Cu3TaS3Te in R3m | SCAN+rVV10 | computed band gap Eg: 1.8 eV
TiMnAs in P-62m | DFT-PBEsol | computed band gap Eg: 0.0 eV
Hf4TiW in Amm2 | PBEsol+SOC | computed band gap Eg: 0.0 eV
Re3FeCo4 in I4/mmm | AM05 | computed band gap Eg: 0.0 eV
Na2CN2 in C2/m, (001) biaxial strain, ε∥ = +2%, ε⊥ = 0 | SCAN0 | computed band gap Eg: 5.0 eV
AuIn2SnBi in P3m1, -1.5% biaxial strain in the (0001) plane | r²SCAN+rVV10 | computed band gap Eg: 0.0 eV
Ga2As2Se3Te3 in P2/m, -1% uniaxial strain along [010] | DFT-r2SCAN | computed band gap Eg: 0.0 eV
Pt3Ge in P63/mmc | DFT-r2SCAN | computed band gap Eg: 0.0 eV
Si7Ge2Sn5 in R3m, under 3 GPa pressure | DFT-HSE06 | computed band gap Eg: 0.5 eV
KCaTa2O6 in Fm-3m, on the lattice of KBaTa2O6 | DFT-HSE06 | computed band gap Eg: 0.0 eV
LiZn2AlSe4 in I-4 | HSE12+SOC | computed band gap Eg: 3.2 eV
GaIn3AlN5 in R3m, -2.25% uniaxial strain along [11-20], other dimensions held | r²SCAN+D4 | computed band gap Eg: 0.4 eV